Computed values

a ferroelectric Pca2_1 Hf0.5Zr0.5O2(001) film sandwiched between Mo(110) electrodes under short-circuit conditions (8 cation planes thick, ordered alloy, bcc Mo strained to fit the film, abrupt single-domain model, polarization counted from cubic fluorite, polarized from bottom to top, with one O moved from the film's outermost layer into the electrode at the bottom interface, one per 79 Å², neutral cell, planes counted from the interface that the polarization points away from) was studied in r2SCAN+rVV10 (remark: not checked against measurements; the moved atom left the layer that it was put in), where its avg. cation Bader charge, cation plane no. 1 equals 2.40 e, its avg. cation Bader charge, cation plane no. 2 equals 2.67 e, its avg. cation Bader charge, cation plane no. 3 equals 2.67 e, its avg. cation Bader charge, cation plane no. 4 equals 2.67 e, its avg. cation Bader charge, cation plane no. 5 equals 2.67 e and its avg. cation Bader charge, cation plane no. 6 equals 2.67 e.